Simulation summary

## TiRhCoPb (R3m, #160)
MS1 results
remark: doubtful: it includes the strain energy of another functional's geometry
formation energy from the elements: -0.38 eV per atom

## KZrS<sub>2</sub> (R-3m, #166)
DFT-LDA results
formation energy from the elements: -1.85 eV per atom

## Rh<sub>4</sub>NiAgAl<sub>6</sub> (C2/m, #12)
SOGGA11 results
formation energy from the elements: -0.80 eV per atom

## Bi2LaInO6 (R3)
DFT (PBEsol) results
formation energy from the elements: -1.90 eV per atom

## C26H8Cl2F14N2O4 (P-1)
rVV10 results
formation energy from the elements: -0.74 eV per atom

## SrTiO<sub>3</sub> (R-3c, #167)
HSE06 hybrid DFT results
formation energy from the elements: -3.28 eV per atom
experiment: SrTiO3 (Pm-3m): formation enthalpy -1680.7 kJ/mol (298 K)

## NiCu<sub>4</sub>Al<sub>2</sub> (I4mm, #107)
r2SCAN meta-GGA results
formation energy from the elements: -0.06 eV per atom

## Pb<sub>3</sub>CdS<sub>2</sub>Se<sub>2</sub> (R-3m, #166)
r2SCAN meta-GGA results
formation energy from the elements: -0.66 eV per atom

## CoRhAs<sub>2</sub> (P2<sub>1</sub>/m, #11)
DFT (PBEsol) results
formation energy from the elements: -0.42 eV per atom

## C<sub>13</sub>H<sub>17</sub>F<sub>2</sub>N<sub>5</sub>O<sub>2</sub>Pt (P-1, #2)
HSE06+D3(BJ) results
formation energy from the elements: -0.27 eV per atom

## Zn<sub>2</sub>GaMg (Pmma, #51)
HSE06 hybrid DFT results
remark: doubtful: it includes the strain energy of another functional's geometry
formation energy from the elements: -0.04 eV per atom

## InGa6As5Sb2 (Imm2)
r2SCAN meta-GGA results
formation energy from the elements: -0.35 eV per atom